Ba₂F₂₄Ga₄Mg₇Rb₂(011̄3) in P3̄m1 by r2SCAN meta-GGA → surface energy 0.47 J/m²